Calculated properties

GGA-PBEsol predicts that Mo6Ta2Zr (#162) has a formation energy of -0.06 eV per atom. GGA-PBEsol gives AsBBaPt2 (#107) (remark: without LO-TO splitting) a highest phonon wavenumber at q = 0 (without LO–TO splitting) of 428 cm⁻¹. HSE06+D3(BJ) gives AsBi3S3Te3 (#6) (in the Bi3SbS3Te3 lattice) a theoretical energy gap of 0.49 eV. GGA-PBEsol predicts that NSn2Zn (#12) has a density of 7.449 g/cm^3, a mean distance to the closest neighbouring atom of 2.538 Å, an a of 5.838 Å, a lattice constant b of 3.382 Å, a length of lattice vector c of 7.423 Å and a β (conventional cell) of 105.5 deg.